TaS2 (R-3m), I substituting for S (site 2 of 2), 1 in 16 by PET-OMat-S (machine-learned potential) (remark: doubtful: it includes the strain energy of another functional's geometry) → substitution energy 0.97 eV
GaAl3As4 (Pm), In substituting for Ga, 1 in 4 by PET-MAD-S 1.6 (machine-learned potential) → substitution energy 0.19 eV
tetragonal TaWCo$_6$ (No. 123), Nb incorporated on the W sublattice, 1 of 4 replaced by r2SCAN → substitution energy -0.61 eV
trigonal Y$_3$Sc$_2$AlN$_6$ (No. 156), Pb incorporated on the Sc sublattice (site 2 of 2), 1 of 6 replaced by PBE → substitution energy 6.63 eV
monoclinic Ta$_2$O$_2$F$_3$ (No. 15), Sb incorporated on the Ta sublattice, 1 of 8 replaced by r2SCAN (remark: doubtful: it includes the strain energy of another functional's geometry) → substitution energy 2.87 eV
rhombohedral TaSiC$_2$ (No. 160), Al incorporated on the Si sublattice, 1 of 7 replaced by PBE → substitution energy -0.43 eV
orthorhombic ordered SnS$_{1.5}$Se$_{0.5}$ (No. 44), P incorporated on the Se sublattice, 1 of 4 replaced by PBE → substitution energy 1.74 eV
monoclinic Zr$_6$CN$_5$ (No. 10), O incorporated on the N sublattice (site 3 of 3), 1 of 10 replaced by LDA (remark: doubtful: it includes the strain energy of another functional's geometry) → substitution energy -1.48 eV
Mg2Hg2TeSe3 (R3m), I substituting for Se (site 2 of 3), 1 in 12 by PBE+D3 (remark: doubtful: it includes the strain energy of another functional's geometry) → substitution energy 0.16 eV
tetragonal Sr$_2$H$_2$ClBr (No. 99), S incorporated on the Cl sublattice, 1 of 4 replaced by SevenNet-l3i5 (machine-learned potential) → substitution energy 1.82 eV
LiSrSb (Pnma), Te substituting for Sb, 1 in 8 by PET-OMat-S (machine-learned potential) → substitution energy -0.48 eV
Sb$_2$SeTe$_2$, Bi incorporated on the Te sublattice (3-fold site) in a sheet, 1 of 14 replaced by PBE (remark: doubtful: it includes the strain energy of another functional's geometry) → substitution energy 0.81 eV
trigonal Si$_3$As$_4$ (No. 159), Ga incorporated on the Si sublattice (site 2 of 2), 1 of 12 replaced by PBE (remark: doubtful: it includes the strain energy of another functional's geometry) → substitution energy -0.44 eV
cubic OsO$_3$ (No. 221), N incorporated on the O sublattice, 1 of 24 replaced by r2SCAN (remark: doubtful) → substitution energy 2.61 eV
trigonal Mg$_2$ZnO$_3$ (No. 164), Cu incorporated on the Zn sublattice, 1 of 6 replaced by r2SCAN → substitution energy 2.10 eV
tetragonal TaSiAs (No. 129), Nb incorporated on the Ta sublattice, 1 of 8 replaced by LDA (remark: doubtful: it includes the strain energy of another functional's geometry) → substitution energy -0.29 eV
trigonal ordered WS$_{0.5}$Te$_{1.5}$ (No. 156), Cl incorporated on the S sublattice, 1 of 4 replaced by SevenNet-l3i5 (machine-learned potential) (remark: doubtful: it includes the strain energy of another functional's geometry) → substitution energy 0.47 eV
tetragonal Zr$_2$CrB$_2$ (No. 127), Hf incorporated on the Zr sublattice, 1 of 12 replaced by PET-OMat-S (machine-learned potential) (remark: not the ground state) → substitution energy -0.15 eV
hexagonal NaCdP (No. 186), In incorporated on the Cd sublattice, 1 of 8 replaced by PW91 (remark: doubtful: it includes the strain energy of another functional's geometry) → substitution energy 0.34 eV
rhombohedral PbSnSeTe (No. 160), Bi incorporated on the Sn sublattice, 1 of 7 replaced by PBEsol (remark: doubtful: it includes the strain energy of another functional's geometry) → substitution energy 0.29 eV
CaC2-type YC$_2$, Sc incorporated on the Y sublattice, 1 of 8 replaced by r2SCAN → substitution energy 0.55 eV
GeSb2Se2Te2 (R3m), Bi substituting for Sb (site 2 of 2), 1 in 8 by PBE (remark: doubtful: it includes the strain energy of another functional's geometry) → substitution energy -0.27 eV
chalcopyrite AgGaTe$_2$, Al incorporated on the Ga sublattice, 1 of 8 replaced by MACE-MPA-0 (machine-learned potential) → substitution energy -0.30 eV
monoclinic WGeSi (No. 8), Ga incorporated on the Ge sublattice (site 2 of 5), 1 of 15 replaced by PBE → substitution energy -0.29 eV
antifluorite Li$_2$Se (No. 225), Cl incorporated on the Se sublattice, 1 of 16 replaced by PBE → substitution energy 1.30 eV
rhombohedral Al$_2$NP (No. 160), Te incorporated on the P sublattice, 1 of 7 replaced by PBEsol (remark: doubtful: it includes the strain energy of another functional's geometry) → substitution energy 1.79 eV
tetragonal Fe$_3$Co$_2$Ni (No. 123), Au incorporated on the Ni sublattice, 1 of 4 replaced by PBE (remark: doubtful) → substitution energy 0.56 eV
trigonal Zr$_2$CN (No. 164), Cl incorporated on the C sublattice (site 2 of 2), 1 of 9 replaced by LDA (remark: doubtful: it includes the strain energy of another functional's geometry) → substitution energy -0.31 eV
GaAlNAs (Pmm2), C substituting for N, 1 in 8 by r2SCAN → substitution energy 1.92 eV
Ge3Si (P-4m2), In substituting for Si, 1 in 16 by PBEsol (remark: doubtful) → substitution energy 0.65 eV
rhombohedral GeS (No. 160), C incorporated on the Ge sublattice, -3% (0001) epitaxial strain, dopant fraction 1/16 by PET-OMat-S (machine-learned potential) → substitution energy 3.40 eV
ScPb2TaO6 (Pmm2), Bi substituting for Pb, 1 in 8 by PW91 (remark: doubtful: it includes the strain energy of another functional's geometry) → substitution energy 1.65 eV